Formula; Space group; System; Functional; Remark; Vertical transition energy for radiative electron capture, initial charge state +2 [eV]; Vertical photoionisation energy for hole release from charge state +2 [eV]
monoclinic InGaZnO4 (indium gallium zinc oxide); P2/m; Si at the Ga position neighboring the In vacancy, with an ordered cation distribution, In sublattice site surrounded by 6 O at 2.19 Å on average, net spin moment 2 μB when the charge is +2 and 1 μB when it is +1; DFT-r2SCAN; "the same atoms are lower as another defect; such energies were too low in their lab check"; 0.10; 1.69